First-principles data

Cd₂Sn₂AsP₃ (space group C2, no. 5) was studied in r2SCAN+rVV10, where its elastic shear modulus equals 30 GPa and its elastic modulus equals 77 GPa. Within r²SCAN, NiAlO3 (space group P-1) is found to have an elastic shear modulus of 125 GPa and an elastic modulus of 317 GPa. La2Au3Al4Ge (space group P4mm) was studied in r²SCAN, where its elastic shear modulus equals 42 GPa and its elastic modulus equals 110 GPa. Within r²SCAN, AuSb (space group Fm3̄m, no. 225) is found to have an elastic shear modulus of 24 GPa and an elastic modulus of 65 GPa. YSb3Se6 (space group P21/m) was studied in r2SCAN+rVV10, where its elastic shear modulus equals 14 GPa and its elastic modulus equals 36 GPa. Within r²SCAN, Mn4O7 (space group P-1) is found to have an elastic shear modulus of 84 GPa and an elastic modulus of 212 GPa. Within r2SCAN+U, SrMnO3 (space group Pm-3m) is found to have an elastic shear modulus of 129 GPa and an elastic modulus of 314 GPa. Within r²SCAN, YRh₃Si₂ (space group Imma, no. 74) is found to have an elastic shear modulus of 103 GPa and an elastic modulus of 262 GPa.